Calculated properties

r²SCAN run on intermetallic LaAl4 [I4/mmm, #139] finished: E_f = -0.38 eV atom⁻¹ [experiment: LaAl4 (β'): formation enthalpy -176 kJ/mol]
r²SCAN run on intermetallic Ni3Cu [Pm-3m, #221] finished: E_f = 0.05 eV atom⁻¹
r²SCAN run on intermetallic Fe3Rh [P4/mmm, #123] finished: E_f = -0.17 eV atom⁻¹
r²SCAN run on Ba5Sb3H [I4/mcm, #140] finished: E_f = -1.21 eV atom⁻¹
r2SCAN+rVV10 run on potassium permanganate [P21/c, #14] finished: E_f = -1.57 eV atom⁻¹ [experiment: KMnO4 (Pnma): formation enthalpy -813.4 kJ/mol (298 K)]
r²SCAN run on Pt4SeS3 [P-4m2, #115] finished: E_f = -0.49 eV atom⁻¹
r²SCAN run on intermetallic Ir4CuGa3 [I4/mmm, #139] finished: E_f = -0.35 eV atom⁻¹
r²SCAN run on Fe3Pt [Fm-3m] finished: E_f = -0.18 eV atom⁻¹
r2SCAN+rVV10 run on CaSbS2I [C2/m] finished: E_f = -1.20 eV atom⁻¹
r2SCAN+rVV10 run on Ba2GeS4 [Pnma, #62] finished: E_f = -1.72 eV atom⁻¹
r²SCAN run on Ag2GeTeS2 [Imm2, #44] finished: E_f = -0.23 eV atom⁻¹
r²SCAN run on sodium orthoantimonate [P2/c, #13] finished: E_f = -1.84 eV atom⁻¹ [experiment: Na3SbO4 (phase not stated): formation enthalpy -352 kcal/mol, or -1.91 eV/atom (298 K)]
r²SCAN run on calcium iron rhodium oxide Ca3FeRhO6 [R-3c, #167] finished: E_f = -2.38 eV atom⁻¹
HSE06 run on V2SiO4 [Fd-3m, #227] finished: E_f = -2.72 eV atom⁻¹
r²SCAN run on CsCl-type DyZn finished: E_f = -0.40 eV atom⁻¹
r²SCAN run on aluminum niobium oxide AlNb3O9 [C2/c, #15] finished: E_f = -2.83 eV atom⁻¹
r2SCAN+rVV10 run on tin sesquioxide [R-3, #148] finished: E_f = -1.67 eV atom⁻¹
r²SCAN run on scandium iridium germanide Sc4Ir7Ge6 [Im-3m, #229] finished: E_f = -0.93 eV atom⁻¹
r²SCAN run on α-Cr5Al8 finished: E_f = -0.05 eV atom⁻¹ [experiment: formation enthalpy -197 kJ/mol (γ2)]
r²SCAN run on platinum telluride PtTe5 [P2/m, #10] finished: E_f = -0.17 eV atom⁻¹
r²SCAN run on lead hafnium sulfide PbHfS3 [Pnma, #62] finished: E_f = -1.36 eV atom⁻¹
r²SCAN run on NiPdGe [P4/nmm] finished: E_f = -0.44 eV atom⁻¹
r2SCANh run on barium palladium sulfide BaPdS2 [Cmcm, #63] finished: E_f = -1.50 eV atom⁻¹
r²SCAN run on MoSi2-type Ti2Zn [I4/mmm, #139] finished: E_f = -0.18 eV atom⁻¹